Calculated properties

PbSnZn2Te4 in C2/m was studied in MACE-MPA-0 (machine-learned potential) (remark: doubtful: it relaxed to a cell whose proportions differ from the given one's by over 8%; without LO-TO splitting), where its top zone-centre optical mode equals 127 cm⁻¹.
Co4Pt3 in I4/mmm was studied in MACE-MPA-0 (machine-learned potential) (remark: without LO-TO splitting), where its top zone-centre optical mode equals 228 cm⁻¹.
Within DFT-PBEsol, HfFe4Ag in F-43m (remark: without LO-TO splitting) is found to have a top zone-centre optical mode of 322 cm⁻¹.
Cd2SeTe in P-4m2 (+3% uniaxial strain along [100], other dimensions held) was studied in Stillinger-Weber (force field) (remark: without LO-TO splitting), where its top zone-centre optical mode equals 236 cm⁻¹.
Within PET-OMAD-S (machine-learned potential), B5AlN4P2 in R3 (remark: without LO-TO splitting) is found to have a top zone-centre optical mode of 1179 cm⁻¹.
Within PET-MAD-S 1.6 (machine-learned potential), RbCaClBr2 in Cmcm (remark: without LO-TO splitting) is found to have a top zone-centre optical mode of 238 cm⁻¹.
Within DFT-PBEsol, Hf3Mn3Ru4Ir2 in P4/mmm (remark: without LO-TO splitting) is found to have a top zone-centre optical mode of 237 cm⁻¹.
Within HISS, YSc2ZnN in P4/mmm (remark: without LO-TO splitting) is found to have a top zone-centre optical mode of 471 cm⁻¹.
FeNiCu2 in I-4m2 was studied in MACE-MPA-0 (machine-learned potential) (remark: without LO-TO splitting), where its top zone-centre optical mode equals 242 cm⁻¹.
Pt2SeO in P4/mmm was studied in MACE-MPA-0 (machine-learned potential) (remark: without LO-TO splitting), where its top zone-centre optical mode equals 212 cm⁻¹.
Within DFT (r2SCAN), Hg2Zn5Se7 in I-4m2 (remark: without LO-TO splitting) is found to have a top zone-centre optical mode of 234 cm⁻¹.
SrIr3Ga2 in P6/mmm was studied in PET-OMAD-S (machine-learned potential) (remark: without LO-TO splitting), where its top zone-centre optical mode equals 278 cm⁻¹.